Calculated properties

Mg_Al at an interfacial Al dangling bond with three N back-bonds in Si3N4 on the polar faces of Al0.25Ga0.75N, in Al0.25Ga0.75N, 0.7 Å from the metal-polar Al0.25Ga0.75N(0001)/Si3N4 interface (no. 1) by r2SCAN meta-GGA (remark: one site in one model; one charge is only metastable; the same calculation in HSE06 missed its lab check) => transition level above valence band of Al0.25Ga0.75N (0/-1) 3.52 eV
O interstitial near SiO2 on both polar faces of Al0.25Ga0.75N, 0.3 Å into the amorphous SiO2 from interface 2, the N face, (000-1), of Al0.25Ga0.75N against SiO2, bonded to 1 Ga + 1 O + 1 Si at charge +2, bonded to 1 Ga + 1 Si at charge -2 by HISS (remark: one site in one model; the defect moves or rebonds away from this site; the same calculation in HSE06 missed its lab check) => transition level above valence band of Al0.25Ga0.75N (+2/+1) 0.05 eV, transition level above valence band of Al0.25Ga0.75N (+1/0) 0.27 eV
an O vacancy with added N near the interface of Al2O3 on Al0.25Ga0.75N(0001), 0.8 Å into the amorphous Al2O3 from interface 1, the Ga face, (0001), of Al0.25Ga0.75N against Al2O3 by r2SCAN meta-GGA (remark: one site in one model; one charge is only metastable; the glass itself may hold the carrier; a lower electronic state wasn't relaxed; the same calculation in HSE06 missed its lab check) => transition level above valence band of Al0.25Ga0.75N (+3/+2) -0.30 eV
an Al vacancy near the interface of pseudomorphic Al0.25Ga0.75N on GaN(0001), 3.5 Å into the Al0.25Ga0.75N from interface 2, the N face, (000-1), of GaN against Al0.25Ga0.75N, at a site bonded to 4 N by HSE06 hybrid DFT (remark: one site in one model; this method missed its lab check) => transition level above valence band of Al0.25Ga0.75N (-1/-2) 2.01 eV, transition level below conduction band of Al0.25Ga0.75N (-1/-2) 1.71 eV, transition level above valence band of GaN (-2/-3) 2.16 eV, transition level below conduction band of GaN (-2/-3) 1.05 eV, transition level above valence band of Al0.25Ga0.75N (-2/-3) 2.40 eV, transition level below conduction band of Al0.25Ga0.75N (-2/-3) 1.31 eV